silicon carbodiimide nitride [Aea2, orthorhombic], Sc(C) / r2SCAN with HSE06 band edges (remark: less sure for a partly filled d or f shell; an unsure finite-size correction; the host's gap may be too narrow; this method missed its lab check) / triple donor level (+2/+3) above E_v 1.12 eV / triple donor level (+2/+3) below E_c 4.65 eV
silicon, Cl(i)-As(Si) pair, total magnetic moment 0 μB for q = +2 and 1 μB for q = +1 / DD-r2SCAN (remark: one charge is never the lowest (negative U); the pair isn't bound at some charges) / double donor level (+1/+2) above E_v 0.54 eV / double donor level (+1/+2) below E_c 0.60 eV